First-principles data

## Br4K2Ni [I4/mmm]
DFT (PBEsol) results
remark: doubtful
formation energy from the elements: -1.24 eV/atom